Simulation summary

compound & symmetry & functional & harmonic mean of the directional hole effective masses [m_0] & Voigt–Reuss–Hill shear modulus [GPa] & Hill Young's modulus EH [GPa] & highest Γ-point phonon frequency of the simulation cell [cm-1] & Poisson's ratio (Hill) & polycrystalline longitudinal sound velocity [km/s] \\
\hline
SrAu2SiTe3Se & P1 & PBEsol & 0.441 & 8.27 & 22.42 & 377.3 & 0.355 & 2.310 \\